When Sm3Os (space group Pnma) is calculated with linear response in r2SCAN, the electron-phonon mass enhancement parameter λ at the r2SCAN level is 0.46. We ran linear response in r2SCAN on Tc₂PaY₂ (space group C2/c) and found that its electron-phonon mass enhancement parameter λ at the r2SCAN level is 0.49. When Cu3Ti-type SnCu₃ is calculated with linear response in r2SCAN, the electron-phonon mass enhancement parameter λ at the r2SCAN level is 0.28. When YCaTe₂ (space group P4/nmm) is calculated with linear response in r2SCAN, the electron-phonon mass enhancement parameter λ at the r2SCAN level is 0.68.